Computed values

ScAl2N3 in P3m1, +4.5% axial strain in the [1-100] direction by DFT-r2SCAN → average volume per atom 12 Å^3/atom
trigonal Te in P3221, -3% axial strain in the [1-100] direction by PBE+D3(BJ) → mean transverse strain ε_trans 0.888 %
Se in P3121, (0001)-plane biaxial strain: +2% by PET-MAD-S 1.6+D3(BJ) (machine-learned potential) (remark: doubtful: it relaxed to a cell whose proportions differ from the given one's by over 8%) → strain energy per atom 1.069 meV per atom, average in-plane normal stress (+ tensile, − compressive) 0.286 GPa
InB5N3P3 in P-6m2 by rev-vdW-DF2 → average volume per atom 14 Å^3/atom
C4Si in R-3m by DFT-PBEsol → bulk modulus 301 GPa
alpha-Bi2SeO5, +0.5% axial strain in the [001] direction by PBE+D3(BJ) → longest Se bond length in the first coordination shell 1.754 Å, mean transverse strain ε_trans -0.157 %
Sn4VS9Se in P3m1 by HSE03 → magnetic moment per atom 0.1 Bohr magnetons per atom
HfSrSe6, 2D slab by DFT-r2SCAN (remark: doubtful) → vacuum work function 5.8 eV